DFT results

1. SiO2/Si(001) interface (model 3), Si dangling bond (backed by three Si, a centre of the Pb family) near the interface, 0.9 Å into the Si from interface 1, total charge 0, reaction: Si-H + HF → Si-F + H2: r2SCAN meta-GGA (remark: one path at one site in one model; the products have a lower arrangement; not checked against measurements) reverse reaction barrier 1.95 eV, reaction energy -0.42 eV
2. RuAl [Pm-3m], randomly placed Hf atoms on Al sites, 2.8 per 100 lattice sites, or 6% of the Al sites: DFT (PBEsol) d_min(Hf–Hf) 3.11 Å, closest Hf···Al contact 2.92 Å, closest Hf···Ru contact 2.60 Å, d_min(Al–Al) 2.92 Å, closest Al···Ru contact 2.52 Å, d_min(Ru–Ru) 2.87 Å